DFT results

Cd3Hg5O8 (P1), at 2 GPa by GAM => calculated minimum direct band gap 0.721 eV
Sb₇AlN₄P₄ (#156) by HSE (remark: doubtful: the smearing may have much effect on the result) => calculated minimum direct band gap 0.465 eV
Bi₂S₂ICl (#156), with the lattice vectors of Bi₂Se₂ICl by HSE06+D3 => calculated minimum direct band gap 1.926 eV
Ca2MgSbBi (Cmc21) by HSE => calculated minimum direct band gap 0.940 eV
C₇H₃F₂N (#11), at 4 gigapascals by HSE06+D3(BJ) => calculated minimum direct band gap 4.118 eV
silver perrhenate (AgReO₄) (#110) by HSE (remark: doubtful: it relaxed to a cell whose proportions differ from the given one's by over 8%) => calculated minimum direct band gap 4.348 eV, hole conductivity effective mass (directional harmonic mean) 3.635 m_0, Hill-averaged shear modulus G_H 5.64 GPa, polycrystalline Young's modulus (Hill) 15.60 GPa, elastic stiffness constant C11 24.33 GPa, elastic stiffness constant C12 14.22 GPa
Sr₁₂Si₃GeO₄ (#6), under uniaxial strain of -1.5% in the [001] direction by HSE => calculated minimum direct band gap 0.768 eV
Mg₃Zn₅S₆Se₂ (#156), with the lattice vectors of Cd₃Zn₅S₆Se₂ by GGA-PBEsol => calculated minimum direct band gap 1.480 eV
HfWO₅ (#6), (001) biaxial strain, ε_∥ = +2%, ε_⊥ = 0 by HSE06@PBE => calculated minimum direct band gap 3.365 eV
C₃₀H₁₀F₆N₂O₄S₂ (#14), at 4 gigapascals by HISS => calculated minimum direct band gap 1.403 eV
carbon tetraiodide (CI₄) (#15), at 8 gigapascals by RS-DDH => calculated minimum direct band gap 1.593 eV
CClN (#107), at 4 gigapascals by HSE06+D3 => calculated minimum direct band gap 6.020 eV